First-principles data

When Ca2GaGeAs (P21/m) is calculated with GGA-PBEsol, the elastic Debye temperature is 255.7 K.

When Sc6Te2Se (C2/m) is calculated with GGA-PBEsol, the elastic Debye temperature is 341.6 K.

We ran PET-MAD-S 1.6 (machine-learned potential) on La3Al4 intermetallic (Immm) (remark: doubtful: it relaxed to a cell whose proportions differ from the given one's by over 8%) and found that its elastic Debye temperature is 236.4 K.

We ran HSE on Ti3Fe5RuSiGe2 (Cm) and found that its elastic Debye temperature is 657.7 K.

We ran DFT-LDA on BaCaZn intermetallic (I4mm) and found that its elastic Debye temperature is 200.5 K.

When Zr2VCo2Cu intermetallic (C2/m) is calculated with HSE12s, the elastic Debye temperature is 417.0 K.

When rubidium magnesium antimonide (RbMgSb) (P4/nmm) is calculated with DFT-LDA, the elastic Debye temperature is 200.0 K.

When Sr2GeAs2 (P21/c) is calculated with PET-OMAD-S (machine-learned potential), the elastic Debye temperature is 249.7 K.